Calculated properties

We ran PBE on the (010) surface of RbAuBr3 (C2/m) (11.2 Å film) and found that its surface energy is 0.10 J/m2. We ran mBJ on Sc2AlN3 (C2/m) and found that its calculated widest gap near the Fermi level is 1.434 eV and its calculated gap between filled and empty levels is 1.434 eV. When a (010) film of InI (about 12 Å thick) is calculated with PBEsol, the ionization potential is 4.56 eV. We ran HSE06 on the (110) ScInN2 surface (P4/mmm) (11.4-Å-thick slab) and found that its ionization potential is 4.17 eV.